First-principles data

We ran r²SCAN on an indium-for-silver substitution (InAg) (site 3 of 3) in monoclinic CaAg6Al6 in C2/m, no. 12 (1 in 12) (remark: doubtful) and found that its ΔE_sub is 0.69 eV.